First-principles data

Formula, Space group, System, Functional, Remark, Result
intermetallic Y₂RuFe₃(10-10), P6₃/mmc, film thickness 8.7 Å, DFT-r2SCAN, doubtful, work function 2.92 eV
SnGe₂Si₅, Amm2, -, r2SCAN+rVV10, -, theoretical ε(lowest unoccupied) − ε(highest occupied) 0.000 eV
BaV₂O₆ (barium vanadium oxide), P2₁/c, "(010) face, film thickness 10.6 Å", DFT-HSE06, -, theoretical minimum direct energy gap 3.553 eV
Ni₂PTe₂, P6₃/mmc, "freestanding sheet, 2L", r2SCAN+rVV10, -, energy of cleavage 0.39 J m⁻²
Ba₂IrAuGe (barium iridium gold germanide), P4/nmm, -, PET-MAD-S 1.6 (machine-learned potential), without LO-TO splitting, highest optical phonon frequency at Γ 209 cm-1
intermetallic ScZr₁₂Al₃, P4/mmm, "neutral Zr vacancy (V_Zr) (site 5 of 5), simulation box of 32 atoms", DFT-HSE06, -, DOS within ~0.4 eV of E_F 0.837 states/eV per atom
intermetallic Ta₄Ru(110), I4/m, film thickness 15.3 Å, DFT-HSE06, doubtful: it includes the strain energy of another functional's geometry, surface energy σ 3.41 J m⁻²
Y₇Sc₇TeSe₁₃, R3, -, HSEsol, -, DOS within ~0.4 eV of E_F 0.437 states/eV per atom
intermetallic Nb₂Co₃Cu, R-3m, -, DFT-HSE06, "doubtful: a missing or small moment may come from starting with too little spin, or none", DOS within ~0.4 eV of E_F 0.747 states/eV per atom
D0c Pt₃Al, -, "Ga substituting for Al (Ga_Al), 1 out of 8", DFT (LDA), -, DOS within ~0.4 eV of E_F 0.515 states/eV per atom
Co(0001), R-3m, film thickness 14.7 Å, DFT (LDA), -, DOS within ~0.2 eV of E_F 1.155 states/eV per atom; largest on-site spin moment 1.865 μB
La4SnSe3, I4/mmm, "(100) surface, 15.4 Å film", optPBE-vdW, -, work function 3.05 eV
Mg5Cd3S8, P-4, "neutral Cd-on-Mg antisite (site 4 of 4), 32-atom cell, from the pure elements", DFT-HSE06, -, formation energy 1.63 eV
ZrNi₂Ge₃ (zirconium nickel germanide), I4/mmm, -, DFT-r2SCAN, -, V/N 15.3 Å³ per atom
MgCdSn4O6, Cm, "neutral Sn vacancy (site 4 of 4), 36-atom cell, from the pure elements", r2SCAN+rVV10, doubtful: it includes the strain energy of another functional's geometry, formation energy 2.51 eV
Hg₃STe₂, Cmc2₁, -, PET-OMat-S+D3(BJ) (machine-learned potential), -, V/N 31.8 Å³ per atom
TaNb2WTe8, Imm2, -, r2SCAN+rVV10, -, E_form -0.38 eV per atom
intermetallic Hf₃Zr₃ZnBi₂, P31m, "P substituting for Bi (P_Bi), 1 out of 12", DFT-r2SCAN, -, ΔE_sub -1.52 eV
AlSiCN(11-20), P3m1, film thickness 7.7 Å, DFT-HSE06, -, surface energy σ 2.65 J m⁻²
delafossite AgAlO₂, R-3m, "Au substituting for Ag (Au_Ag), 1 out of 7", DFT-r2SCAN, -, ΔE_sub 0.16 eV
MgV₂O₄ (magnesium vanadium oxide), I4₁/amd, "Sb substituting for vanadium (Sb_V), 1 out of 8", DFT-r2SCAN, -, lattice constant a 5.974 Å; lattice constant c 8.554 Å; average distance from the impurity site to the 6 nearest atoms 2.001 Å; volumetric strain based on volume per atom 3.703 %
intermetallic Ba₄Pd₃, I-43d, "Au substituting for Pd (Au_Pd), 1 out of 12", PET-OMat-S (machine-learned potential), -, ΔE_sub -0.40 eV
HfTiS₂Se₂, C2/m, "freestanding sheet, 2L", DFT-r2SCAN, -, theoretical minimum direct energy gap 0.267 eV
ScTe4, P4/mcc, -, PET-MAD-S 1.6 (machine-learned potential), without LO-TO splitting, highest optical phonon frequency at Γ 214 cm-1